monoclinic CoInSi [P2$_{1}$/m, No. 11], under biaxial strain of +3% in the (010) plane by DFT-HSE06 → theoretical bandgap 0.00 eV
rhombohedral Al$_{7}$P$_{2}$As$_{3}$N$_{2}$ [R3m, No. 160] by DFT-HSE06 → theoretical bandgap 0.19 eV
tetragonal Sc$_{4}$AuCu$_{3}$ [P4/mmm, No. 123] by DFT-HSE06 → theoretical bandgap 0.00 eV
trigonal GaAl$_{2}$P$_{2}$As [P3m1, No. 156], under biaxial strain of +0.75% in the (0001) plane by M06-SX → theoretical bandgap 2.15 eV
orthorhombic NaHO [Cmc2$_{1}$, No. 36] by SOGGA11-X → theoretical bandgap 7.40 eV
tetragonal CaHg$_{2}$Zn$_{2}$Se$_{5}$ [I-4m2, No. 119] by TASK → theoretical bandgap 1.57 eV
orthorhombic LaPd$_{4}$Au [Cmmm, No. 65] by optB88-vdW → theoretical bandgap 0.00 eV
monoclinic ordered PtS$_{0.5}$Se$_{0.5}$Te [Cm, No. 8] by DFT-PBEsol → theoretical bandgap 0.00 eV
rhombohedral ordered SnHgSe$_{0.5}$Te$_{1.5}$ [R3m, No. 160] by DFT-HSE06 → theoretical bandgap 0.00 eV
cubic GaSe (gallium monoselenide) [Fm-3m, No. 225] by DFT-r2SCAN → theoretical bandgap 0.00 eV; vs observed: GaSe (phase not stated): band gap 2.1 eV (indirect)
rhombohedral CaCdBr$_{2}$ [R-3m, No. 166] by HISS → theoretical bandgap 2.05 eV
Cu2In2B [Immm] by r2SCAN+SOC → theoretical bandgap 0.00 eV
Ca2RhAgGa [Imm2], on the lattice of Ca2RhCuGa by DFT-HSE06 → theoretical bandgap 0.00 eV
tetragonal PdAgAl$_{2}$ [P4/mmm, No. 123] by SCAN → theoretical bandgap 0.00 eV
NbHf5C6 [P-3m1] by DFT-HSE06 → theoretical bandgap 0.00 eV
Sr2YScAg4Zn2 [C222] by AM05 → theoretical bandgap 0.00 eV
monoclinic Mg$_{5}$ZnS$_{2}$Te$_{4}$ [Cm, No. 8] by DFT-PBEsol → theoretical bandgap 1.56 eV
Ir5In [P-62m], on the lattice of Pt5In by DFT-r2SCAN → theoretical bandgap 0.00 eV
rhombohedral Cu$_{3}$VS$_{3}$Se [R3m, No. 160], +0.75% strain applied along the [11-20] axis by AM05+U → theoretical bandgap 1.27 eV
NaAgCl2 [P-4m2] by DFT-HSE06 → theoretical bandgap 3.83 eV
Na2CuGaF6 [C2/m], on the lattice of Ag2CuGaF6 by PBEsol+D3(BJ) → theoretical bandgap 2.42 eV
tetragonal Dy$_{2}$Pt$_{2}$BiSb [P-4m2, No. 115] by DFT-HSE06 → theoretical bandgap 0.00 eV
rhombohedral Cs$_{2}$TeN$_{2}$ [R-3m, No. 166] by DD-r2SCANH → theoretical bandgap 2.77 eV
tetragonal CdAl$_{2}$Te$_{4}$ [P-42m, No. 111] by evGW0@PBEsol → theoretical bandgap 2.38 eV
trigonal Ta$_{3}$TiVN$_{5}$ [P3m1, No. 156] by DFT-PBEsol → theoretical bandgap 0.00 eV
tetragonal La$_{3}$ZnN$_{3}$ [P4/mmm, No. 123] by DFT-HSE06 → theoretical bandgap 0.00 eV
monoclinic GaAlS$_{2}$Se [Cm, No. 8] by GW (G₀W₀@HSE06) → theoretical bandgap 3.63 eV
rhombohedral ordered AlAs$_{0.8}$Sb$_{0.2}$ [R3m, No. 160], keeping the Ga$_{5}$As$_{4}$Sb lattice by DFT-HSE06 → theoretical bandgap 1.20 eV
orthorhombic Ca$_{2}$PbTe$_{3}$ [Immm, No. 71] by DFT (LDA) → theoretical bandgap 1.60 eV
cubic aluminium arsenide by r2SCAN0 → theoretical bandgap 2.95 eV; vs observed: band gap 2.15 eV (zincblende, 300 K, indirect)
Mn2CoGe [F-43m], +4.5% shear strain between [110] and [001] by DFT-HSE06 → theoretical bandgap 0.00 eV
rhombohedral ordered MgSn$_{0.5}$Ge$_{0.5}$O$_{3}$ [R3, No. 146] by B1WC → theoretical bandgap 4.75 eV